amorphous AlLaO3 on 4H-SiC; r2SCAN with hybrid band edges (remark: a learned potential made the glass); hole injection barrier 2.22 eV
zirconia–NbPt interface; r2SCAN with HSE06 band edges (remark: a learned potential made the glass; doubtful); p-SBH 3.77 eV
amorphous Si0.8Sc0.2O1.38N0.35 on 4H-SiC; r2SCAN with hybrid band edges (remark: a learned potential made the glass); hole injection barrier 1.91 eV
alumina–Y3Pt interface; r2SCAN with HSE06 band edges (remark: a learned potential made the glass; doubtful); p-SBH 4.98 eV
film of Y0.8Hf0.2O0.97N0.42 on 4H-SiC; r2SCAN with hybrid band edges (remark: a learned potential made the glass); hole injection barrier 0.840 eV
zirconia–Pt3Mg interface; r2SCAN with HSE06 band edges (remark: a learned potential made the glass; doubtful); p-SBH 3.27 eV
film of tantalum pentoxide on 4H-SiC; r2SCAN with hybrid band edges (remark: a learned potential made the glass); hole injection barrier 2.08 eV
zirconia–Pd3Ta interface; r2SCAN with HSE06 band edges (remark: a learned potential made the glass; doubtful); p-SBH 3.54 eV
silica–platinum interface; r2SCAN with HSE06 band edges (remark: a learned potential made the glass; doubtful); p-SBH 4.12 eV
silica–AuOs interface; r2SCAN with HSE06 band edges (remark: a learned potential made the glass; doubtful); p-SBH 4.68 eV
film of Al0.5Ba0.5O0.76N0.33 on gallium nitride; r2SCAN with hybrid band edges (remark: a learned potential made the glass); hole injection barrier -0.790 eV
silica–BeCa interface; r2SCAN with HSE06 band edges (remark: a learned potential made the glass; doubtful); p-SBH 6.05 eV
film of lanthanum scandate on 4H-SiC; r2SCAN with hybrid band edges (remark: a learned potential made the glass); hole injection barrier 2.29 eV
I41/amd MoB(001) on Pnma BiF3(010); r2SCAN+rVV10 with HSE06 band edges (remark: this method failed a lab check: a barrier's change between two metals on one substrate); p-SBH 4.27 eV
film of BeSiO3 on gallium nitride; r2SCAN with hybrid band edges (remark: a learned potential made the glass); hole injection barrier 1.53 eV
film of Si0.7Sr0.3O1.7 on gallium nitride; r2SCAN with hybrid band edges (remark: a learned potential made the glass); hole injection barrier 1.64 eV
alumina–AgIn interface; r2SCAN with HSE06 band edges (remark: a learned potential made the glass; doubtful); p-SBH 4.45 eV
AlBa on amorphous SiO2; r2SCAN with HSE06 band edges (remark: a learned potential made the glass; doubtful); p-SBH 6.50 eV
amorphous Si0.6Al0.4O1.1N0.47 on 4H-SiC; r2SCAN with hybrid band edges (remark: a learned potential made the glass); hole injection barrier 1.43 eV
alumina–AuTi interface; r2SCAN with HSE06 band edges (remark: a learned potential made the glass; doubtful); p-SBH 4.32 eV
alumina–La3Au interface; r2SCAN with HSE06 band edges (remark: a learned potential made the glass; doubtful); p-SBH 4.97 eV
hafnium oxide–PtSb interface; r2SCAN with HSE06 band edges (remark: a learned potential made the glass; doubtful); p-SBH 3.11 eV
alumina–Al3Pt interface; r2SCAN with HSE06 band edges (remark: a learned potential made the glass; doubtful); p-SBH 4.68 eV
film of PTaO5 on 4H-SiC; r2SCAN with hybrid band edges (remark: a learned potential made the glass); hole injection barrier 1.80 eV